DFT results

Hf0.5Zr0.5O2 (polar orthorhombic Pca2₁) doped with Sc on 6.25% of the cation sublattice and charge-balanced by vacancies on 1.56% of O sites, one Hf15Zr15Sc2O63 quasi-random supercell as a single-domain (001) film, equibiaxial strain of +2%, Voigt axes set with 1 on the long axis and 3 on the polarization vector counted from the fluorite structure by LDA (remark: not checked against measurements) → elastic modulus C44 81 GPa, elastic modulus C55 77 GPa, elastic modulus C66 107 GPa
Hf0.5Zr0.5O2 (polar orthorhombic Pca2₁) doped with Mg on 3.12% of the cation sublattice and charge-balanced by vacancies on 1.56% of O sites, fully relaxed, one Zr16Hf15MgO63 special quasirandom structure (SQS), single-domain, x_1 along the long axis and x_3 along P, with P referenced to fluorite by r2SCAN+rVV10 (remark: not checked against measurements) → elastic modulus C44 86 GPa, elastic modulus C55 85 GPa, elastic modulus C66 122 GPa
ZrO2 (polar orthorhombic Pca2₁) doped with Yb on 12.5% of the cation sublattice and charge-balanced by vacancies on 3.12% of O sites, fully relaxed, one Zr28Yb4O62 special quasirandom structure (SQS), single-domain, x_1 along the long axis and x_3 along P, with P referenced to fluorite by PBEsol (remark: not checked against measurements) → elastic modulus C44 49 GPa, elastic modulus C55 59 GPa, elastic modulus C66 90 GPa
HfO2 (polar orthorhombic, Pca2_1) with Al on 6.25% of cation sites and O-site vacancies of which 1.56% of O sites are compensating and 3.12% uncompensated, fully relaxed, one Hf30Al2O61 special quasirandom structure (SQS), single-domain, x_1 along the long axis and x_3 along P, with P referenced to fluorite by r2SCAN (remark: not checked against measurements) → elastic modulus C44 84 GPa, elastic modulus C55 73 GPa, elastic modulus C66 112 GPa
Pca2₁ HfO2 with 12.5% Te on the cation sites, fully relaxed, one Hf28Te4O64 special quasirandom structure (SQS), single-domain, x_1 along the long axis and x_3 along P, with P referenced to fluorite by HSE06 (remark: not checked against measurements) → elastic modulus C44 97 GPa, elastic modulus C55 90 GPa, elastic modulus C66 104 GPa
polar orthorhombic (space group No. 29) Hf0.5Zr0.5O2 with Ge on 3.12% of cation sites and uncompensated V_O on 1.56% of the O sublattice, fully relaxed, one Zr16Hf15GeO63 special quasirandom structure (SQS), single-domain, x_1 along the long axis and x_3 along P, with P referenced to fluorite by PBEsol (remark: not checked against measurements) → elastic modulus C44 82 GPa, elastic modulus C55 82 GPa, elastic modulus C66 114 GPa
Ge- and Ti-codoped o-Hf0.5Zr0.5O2 (Pca2₁), Ge at 3.12% and Ti at 3.12% of the cation sublattice, fully relaxed, one Hf15Zr15GeTiO64 special quasirandom structure (SQS), single-domain, x_1 along the long axis and x_3 along P, with P referenced to fluorite by LDA (remark: not checked against measurements) → elastic modulus C44 86 GPa, elastic modulus C55 87 GPa, elastic modulus C66 127 GPa
polar orthorhombic (Pca21) ZrO2 with Y on 18.8% of the cation sites and compensating vacancies on 4.69% of the O sites, stress-free, one quasi-random Zr26Y6O61 cell, single domain, axis 1 the long one and 3 along the polarization as counted from fluorite by r2SCAN (remark: not checked against measurements; the polar phase is strongly distorted; a more distorted form of the stress-free polar phase is lower) → elastic modulus C44 63 GPa, elastic modulus C55 53 GPa, elastic modulus C66 73 GPa
Hf0.5Zr0.5O2 (polar orthorhombic Pca2₁) doped with Sr on 3.12% of the cation sublattice and charge-balanced by vacancies on 1.56% of O sites, one Zr16Hf15SrO63 quasi-random supercell as a single-domain (111) film, equibiaxial strain of +1%, Voigt axes set with 1 on the long axis and 3 on the polarization vector counted from the fluorite structure by r2SCAN (remark: not checked against measurements) → elastic modulus C44 84 GPa, elastic modulus C55 72 GPa, elastic modulus C66 107 GPa
polar orthorhombic (Pca21) ZrO2, monodomain (011) film at a biaxial strain of -3%, Voigt axes set with 1 on the long axis and 3 on the polarization vector counted from the fluorite structure by r2SCAN+rVV10 (remark: not checked against measurements) → elastic modulus C44 85 GPa, elastic modulus C55 102 GPa, elastic modulus C66 143 GPa
Hf0.5Zr0.5O2 (polar orthorhombic Pca2₁) doped with Ba on 6.25% of the cation sublattice and charge-balanced by vacancies on 3.12% of O sites, one Hf15Zr15Ba2O62 quasi-random supercell as a single-domain (001) film, equibiaxial strain of -2%, Voigt axes set with 1 on the long axis and 3 on the polarization vector counted from the fluorite structure by r2SCAN (remark: not checked against measurements) → elastic modulus C44 89 GPa, elastic modulus C55 86 GPa, elastic modulus C66 118 GPa
Zn- and Mo-codoped o-ZrO2 (Pca2₁), Zn at 3.12% and Mo at 3.12% of the cation sublattice, fully relaxed, one Zr30ZnMoO64 special quasirandom structure (SQS), single-domain, x_1 along the long axis and x_3 along P, with P referenced to fluorite by r2SCAN (remark: not checked against measurements) → elastic modulus C44 79 GPa, elastic modulus C55 70 GPa, elastic modulus C66 104 GPa
polar orthorhombic (Pca2_1) Hf0.5Zr0.5O2, W on 6.25% of cation sites, compensating cation vacancies on 3.12% of cation sites, fully relaxed, one Zr15Hf14W2O64 special quasirandom structure (SQS), single-domain, x_1 along the long axis and x_3 along P, with P referenced to fluorite by LDA (remark: not checked against measurements) → elastic modulus C44 86 GPa, elastic modulus C55 92 GPa, elastic modulus C66 128 GPa
Pca2₁ ZrO2 with 12.5% Sc on cation sites and 6.25% F on anion sites, fully relaxed, one Zr28Sc4O60F4 special quasirandom structure (SQS), single-domain, x_1 along the long axis and x_3 along P, with P referenced to fluorite by LDA (remark: not checked against measurements) → elastic modulus C44 82 GPa, elastic modulus C55 88 GPa, elastic modulus C66 120 GPa
polar orthorhombic (space group No. 29) HfO2 with Si on 3.12% of cation sites and uncompensated V_O on 1.56% of the O sublattice, fully relaxed, one Hf31SiO63 special quasirandom structure (SQS), single-domain, x_1 along the long axis and x_3 along P, with P referenced to fluorite by LDA (remark: not checked against measurements) → elastic modulus C44 94 GPa, elastic modulus C55 93 GPa, elastic modulus C66 134 GPa
HfO2 (polar orthorhombic Pca2₁) doped with Ba on 3.12% of the cation sublattice and charge-balanced by vacancies on 1.56% of O sites, one Hf31BaO63 quasi-random supercell as a single-domain (111) film, equibiaxial strain of -1%, Voigt axes set with 1 on the long axis and 3 on the polarization vector counted from the fluorite structure by PBEsol (remark: not checked against measurements) → elastic modulus C44 90 GPa, elastic modulus C55 90 GPa, elastic modulus C66 124 GPa
orthorhombic Pca2_1 Hf0.5Zr0.5O2 with La and Al on 3.12% and 3.12% of the cation sites and compensating V_O on 1.56% of the O sites, fully relaxed, one Hf15Zr15LaAlO63 special quasirandom structure (SQS), single-domain, x_1 along the long axis and x_3 along P, with P referenced to fluorite by HSE06 (remark: not checked against measurements) → elastic modulus C44 91 GPa, elastic modulus C55 82 GPa, elastic modulus C66 115 GPa
polar orthorhombic (Pca21) Hf0.5Zr0.5O2 with Ge on 6.25% of the cation sites, (001) film at -3% biaxial strain, one quasi-random Hf15Zr15Ge2O64 cell, single domain, axis 1 the long one and 3 along the polarization as counted from fluorite by r2SCAN (remark: not checked against measurements) → elastic modulus C44 97 GPa, elastic modulus C55 99 GPa, elastic modulus C66 143 GPa
nitrogen-doped polar orthorhombic ZrO2 (space group Pca2_1), N on 3.12% of anion sites, compensating V_O on 1.56% of O sites, monodomain (111) epilayer, biaxial strain ε_∥ = +2%, Zr32O61N2 cell, longest lattice axis as 1, direction of P from the fluorite parent as 3 by r2SCAN+rVV10 (remark: not checked against measurements) → elastic modulus C44 75 GPa, elastic modulus C55 66 GPa, elastic modulus C66 98 GPa
polar orthorhombic (Pca21) HfO2 with Mg on 6.25% of the cation sites and compensating vacancies on 3.12% of the O sites, (111) film at 0% biaxial strain, one quasi-random Hf30Mg2O62 cell, single domain, axis 1 the long one and 3 along the polarization as counted from fluorite by r2SCAN (remark: not checked against measurements) → elastic modulus C44 81 GPa, elastic modulus C55 80 GPa, elastic modulus C66 109 GPa
Al- and W-codoped o-Hf0.5Zr0.5O2 (Pca2₁), Al at 6.25% and W at 3.12% of the cation sublattice, fully relaxed, one Zr15Hf14Al2WO64 special quasirandom structure (SQS), single-domain, x_1 along the long axis and x_3 along P, with P referenced to fluorite by HSE06 (remark: not checked against measurements) → elastic modulus C44 81 GPa, elastic modulus C55 45 GPa, elastic modulus C66 97 GPa
ZrO2 (polar orthorhombic Pca2₁) doped with Cr on 18.8% of the cation sublattice and charge-balanced by vacancies on 4.69% of O sites, fully relaxed, one Zr26Cr6O61 special quasirandom structure (SQS), single-domain, x_1 along the long axis and x_3 along P, with P referenced to fluorite by r2SCAN+rVV10 (remark: not checked against measurements; the polar phase is strongly distorted) → elastic modulus C44 75 GPa, elastic modulus C55 45 GPa, elastic modulus C66 85 GPa
polar orthorhombic (Pca21) Hf0.5Zr0.5O2, one Hf16Zr16O64 quasi-random supercell as a single-domain (011) film, equibiaxial strain of 0%, Voigt axes set with 1 on the long axis and 3 on the polarization vector counted from the fluorite structure by r2SCAN+rVV10 (remark: not checked against measurements) → elastic modulus C44 93 GPa, elastic modulus C55 95 GPa, elastic modulus C66 135 GPa
Hf0.5Zr0.5O2 (polar orthorhombic Pca2₁) doped with Ca on 3.12% of the cation sublattice and charge-balanced by vacancies on 1.56% of O sites, one Zr16Hf15CaO63 quasi-random supercell as a single-domain (001) film, equibiaxial strain of +1%, Voigt axes set with 1 on the long axis and 3 on the polarization vector counted from the fluorite structure by r2SCAN (remark: not checked against measurements) → elastic modulus C44 83 GPa, elastic modulus C55 71 GPa, elastic modulus C66 105 GPa
polar orthorhombic (Pca2_1) ZrO2, Mo on 6.25% of cation sites, compensating cation vacancies on 3.12% of cation sites, fully relaxed, one Zr29Mo2O64 special quasirandom structure (SQS), single-domain, x_1 along the long axis and x_3 along P, with P referenced to fluorite by LDA (remark: not checked against measurements) → elastic modulus C44 81 GPa, elastic modulus C55 86 GPa, elastic modulus C66 120 GPa
Pca2₁ ZrO2 with 6.25% Ge on the cation sites, one Zr30Ge2O64 quasi-random supercell as a single-domain (001) film, equibiaxial strain of +1%, Voigt axes set with 1 on the long axis and 3 on the polarization vector counted from the fluorite structure by PBEsol (remark: not checked against measurements) → elastic modulus C44 73 GPa, elastic modulus C55 48 GPa, elastic modulus C66 85 GPa
Pca2₁ Hf0.5Zr0.5O2 with 6.25% Ce on the cation sites, one Hf15Zr15Ce2O64 quasi-random supercell as a single-domain (001) film, equibiaxial strain of -1%, Voigt axes set with 1 on the long axis and 3 on the polarization vector counted from the fluorite structure by PBEsol (remark: not checked against measurements) → elastic modulus C44 85 GPa, elastic modulus C55 88 GPa, elastic modulus C66 129 GPa
polar orthorhombic (Pca21) ZrO2 with Se on 6.25% of the anion sites, stress-free Zr32O60Se4 cell, monodomain, 1 = long axis, 3 = polarization direction with fluorite as the nonpolar reference by HSE06 (remark: not checked against measurements) → elastic modulus C44 49 GPa, elastic modulus C55 68 GPa, elastic modulus C66 95 GPa
polar orthorhombic (Pca21) HfO2 with Ce on 12.5% of the cation sites, (111) film at 0% biaxial strain, one quasi-random Hf28Ce4O64 cell, single domain, axis 1 the long one and 3 along the polarization as counted from fluorite by r2SCAN (remark: not checked against measurements) → elastic modulus C44 89 GPa, elastic modulus C55 80 GPa, elastic modulus C66 118 GPa
Hf0.5Zr0.5O2 (polar orthorhombic Pca2₁) doped with Y on 6.25% of the cation sublattice and charge-balanced by vacancies on 1.56% of O sites, one Hf15Zr15Y2O63 quasi-random supercell as a single-domain (001) film, equibiaxial strain of -1%, Voigt axes set with 1 on the long axis and 3 on the polarization vector counted from the fluorite structure by LDA (remark: not checked against measurements) → elastic modulus C44 86 GPa, elastic modulus C55 89 GPa, elastic modulus C66 128 GPa
polar orthorhombic (Pca21) ZrO2 with Er on 6.25% of the cation sites and compensating vacancies on 1.56% of the O sites, stress-free, one quasi-random Zr30Er2O63 cell, single domain, axis 1 the long one and 3 along the polarization as counted from fluorite by r2SCAN+rVV10 (remark: not checked against measurements) → elastic modulus C44 82 GPa, elastic modulus C55 77 GPa, elastic modulus C66 112 GPa
ZrO2 (polar orthorhombic Pca2₁) doped with Zn on 9.38% of the cation sublattice and charge-balanced by vacancies on 4.69% of O sites, fully relaxed, one Zr29Zn3O61 special quasirandom structure (SQS), single-domain, x_1 along the long axis and x_3 along P, with P referenced to fluorite by PBEsol (remark: not checked against measurements) → elastic modulus C44 60 GPa, elastic modulus C55 66 GPa, elastic modulus C66 85 GPa